compound, system, method, remark, result
In-Ga-O in the amorphous phase (In:Ga at. ratio 2:1), hydroxyl's H at interstitial H (charge -1; with two electrons trapped on metals), LAK on r²SCAN geometries, "such values missed their lab check, which had only other elements; a learned potential made the glass; most sites may ionize in a larger cell; some sites aren't minima in HSE06; some sites include a lasting rearrangement of the glass; most sites are probably less stable than at charge +1", average of abs(C_Q) for hydrogen-2 over the 14 sites where the O it is bound to is bonded to 3 In 0.234 MHz; mean magnitude of the ²H quadrupolar coupling constant C_Q over the 4 sites whose O is bonded to 1 In and 1 Ga 0.245 MHz
amorphous InGaZnO4, hydroxyl's H at interstitial H (charge +1), LAK on r²SCAN geometries, "such values missed their lab check, which had only other elements; a learned potential made the glass; some sites aren't minima in HSE06; some sites include a lasting rearrangement of the glass", "²H C_Q magnitude (mean of 66 sites) 0.238 MHz; minimum magnitude of the ²H quadrupolar coupling constant C_Q over 66 sites 0.112 MHz; unsigned quadrupolar coupling C_Q of the ²H nucleus, greatest value among 66 sites 0.312 MHz; ²H NQCC (C_Q) magnitude scatter (1σ, N = 66 sites) 0.041 MHz"
In-Zn-O in the amorphous phase (In:Zn at. ratio 2:1), H on metal at an O vacancy holding two H (charge +2), DFT-r2SCAN, "such values missed their lab check, which had only other elements; a learned potential made the glass; some sites include a lasting rearrangement of the glass", "²H C_Q magnitude (mean of 8 sites) 0.054 MHz; minimum magnitude of the ²H quadrupolar coupling constant C_Q over 8 sites 0.028 MHz; unsigned quadrupolar coupling C_Q of the ²H nucleus, greatest value among 8 sites 0.067 MHz; ²H NQCC (C_Q) magnitude scatter (1σ, N = 8 sites) 0.013 MHz; ⟨abs(C_Q)⟩ of ²H over 5 sites bonded to 2 In 0.053 MHz; size of the quadrupole coupling C_Q of ²H, mean over the 3 sites where it's bonded to 1 In and 1 Zn 0.054 MHz"
"amorphous mixed oxide of indium, gallium and zinc in the atomic proportions 2:3:1", hydroxyl's H at interstitial H (charge +1), LAK on r²SCAN geometries, "such values missed their lab check, which had only other elements; a learned potential made the glass; some sites aren't minima in HSE06; some sites include a lasting rearrangement of the glass", "²H C_Q magnitude (mean of 34 sites) 0.238 MHz; minimum magnitude of the ²H quadrupolar coupling constant C_Q over 34 sites 0.139 MHz; unsigned quadrupolar coupling C_Q of the ²H nucleus, greatest value among 34 sites 0.285 MHz; ²H NQCC (C_Q) magnitude scatter (1σ, N = 34 sites) 0.039 MHz; average of abs(C_Q) for hydrogen-2 over the 4 sites where the O it is bound to is bonded to 2 Ga 0.251 MHz; mean magnitude of the ²H quadrupolar coupling constant C_Q over the 3 sites whose O is bonded to 2 In and 1 Zn 0.231 MHz"